At the r²SCAN+rVV10 level, the reaction Si-O + HF → Si-F + H-O of one molecule with one Si-O bond in SiO$_{2}$ (amorphous, densified) (site selected for a low-lying product state, Si–O distance 1.64 Å, first shell of 4 O for the attacked Si and 2 Si for the leaving O, Si–O–Si = 123°) (remark: the glass is a bond-switching model; a higher saddle may lie on the way) shows a ZPE of the transition state minus that of the free gas and the empty glass of -0.01 eV.